Computed values

[HSE06] Y2NbVO8 (I-4): calculated energy gap = 4.48 eV
[HSE06] ScHfAg (P21/m): calculated energy gap = 0.00 eV